orthorhombic SnSiO4 (space group #20), (110) face, 15.4 Å film by r²SCAN => surface energy 0.6 J/m²
HfTeS2 (space group P21/m) by optB88-vdW (remark: doubtful: it includes the strain energy of another functional's geometry) => formation energy -1.2 eV per atom